First-principles data

formula; symmetry; system; functional; change of the net moment by a vacancy [μB]
MnPt2; No. 141; Va_Mn^{0} center; r2SCAN; 4.79
anosovite-type tantalum(V) nitride; -; Va_N^{0} center; r2SCAN; 0.00
YAsO3; No. 62; Va_O^{0} center; HSE06; 0.00
Pb2As2Te5; No. 164; Va_As^{0} center; r2SCAN+rVV10; 0.00
Li2TeCl6; No. 150; Va_Te^{0} center; r2SCAN+rVV10; 0.00
Ag2CdGeS4; Pna21; neutral S vacancy; r2SCAN; 0.00
V5Si3N; No. 193; Va_N^{0} center; r2SCAN; 0.00
BaPd6Ga4; No. 187; Va_Ga^{0} center; r2SCAN; 0.00
CdSb-type zinc monoarsenide; -; Va_Zn^{0} center; r2SCAN; 0.00
CaHf4N6; No. 12; Va_N^{0} center; r2SCAN; 0.00
triclinic copper tungstate; -; Va_O^{0} center; r2SCAN+U; 0.67
Mo3Co3N; Fd-3m; neutral N vacancy; r2SCAN; -1.39
LaCuS2; No. 14; Va_Cu^{0} center; r2SCAN; 0.00
hexagonal delafossite copper scandium oxide; -; Va_O^{0} center; r2SCAN; 0.00
chalcopyrite silver aluminium sulfide; No. 122; Va_S^{0} center; r2SCAN+rVV10; 0.00
magnesium nitride; No. 206; Va_Mg^{0} center; r2SCAN; 2